Calculated properties

According to TPSS, PbSeS (space group Ima2) (remark: doubtful: the cell and its end members may not have kept one structure) has a formation energy referenced to the I4/mcm phases of PbSe₂ and PbS₂ of 14.54 meV/atom.